| formula | space group | method | remark | Pugh's ductility index (B/G) | speed of sound (longitudinal) [km s⁻¹] | transverse wave speed cT [km s⁻¹] | Debye-averaged speed of sound [km s⁻¹] | θD [K] | minimum phonon thermal conductivity [W m-1 K-1] |
|---|---|---|---|---|---|---|---|---|---|
| La₃Fe₂Ge₂N₃ | I4/mmm | DFT-r2SCAN | metallic, and in good metals electrons carry most of the heat | 1.96 | 5.48 | 3.02 | 3.37 | 391 | 0.98 |
| K2NiF4-type rubidium tetrafluorozincate | I4/mmm | DFT-r2SCAN | - | 2.36 | 4.04 | 2.10 | 2.35 | 274 | 0.70 |
| BaSrInSn | Amm2 | DFT-r2SCAN | metallic, and in good metals electrons carry most of the heat | 1.49 | 3.36 | 2.00 | 2.22 | 196 | 0.36 |
| iron boride (Fe₂B₇) | Pbam | DFT-r2SCAN | metallic, and in good metals electrons carry most of the heat | 1.25 | 10.7 | 6.66 | 7.34 | 1135 | 3.6 |
| Mg-Fe-Rh compound Mg₅FeRh₆ | Immm | DFT-r2SCAN | metallic, and in good metals electrons carry most of the heat | 1.93 | 5.54 | 3.07 | 3.42 | 418 | 1.1 |
| strontium magnesium silicide (Sr₅Mg₁₈Si₁₃) | P6̄2m | DFT-r2SCAN | metallic, and in good metals electrons carry most of the heat | 1.32 | 6.53 | 4.01 | 4.42 | 471 | 1.0 |
| cesium uranium sulfide (Cs₆US₆) | R3̄ | r2SCAN+rVV10 | - | 2.15 | 2.90 | 1.56 | 1.74 | 160 | 0.32 |
| YCrOTe₂ | C2/m | DFT-r2SCAN | metallic, and in good metals electrons carry most of the heat | 2.03 | 4.16 | 2.27 | 2.53 | 270 | 0.62 |
| yttrium molybdenum oxide (Y₂MoO₆) | P4₂/mnm | DFT-r2SCAN | - | 2.47 | 7.23 | 3.71 | 4.15 | 519 | 1.4 |
| silver copper titanium sulfide (Ag₂Cu₂TiS₄) | I4̄2m | DFT-r2SCAN | - | 2.87 | 4.42 | 2.15 | 2.42 | 266 | 0.66 |
| ordered Zr₀.₅Ti₀.₅Au₃ | C2/m | DFT-r2SCAN | metallic, and in good metals electrons carry most of the heat | 4.00 | 3.67 | 1.59 | 1.80 | 205 | 0.56 |
| chromium tantalum oxide (Cr₂Ta₂O₁₁) | R3̄m | r2SCAN+rVV10 | - | 1.24 | 4.45 | 2.77 | 3.06 | 378 | 0.96 |
| zinc tin selenide (ZnSn₂Se₄) | C2 | r2SCAN+rVV10 | - | 2.30 | 3.08 | 1.61 | 1.81 | 176 | 0.38 |
| V-Mn compound V₈Mn | I4/mmm | DFT-r2SCAN | metallic, and in good metals electrons carry most of the heat | 5.04 | 5.22 | 2.07 | 2.35 | 298 | 0.95 |
| Cu(IO3)(OH) | Pnma | r2SCAN+rVV10 | - | 1.63 | 3.56 | 2.07 | 2.30 | 300 | 0.83 |
| cubic potassium antimonide | - | r2SCAN+rVV10 | - | 1.82 | 3.21 | 1.81 | 2.01 | 180 | 0.34 |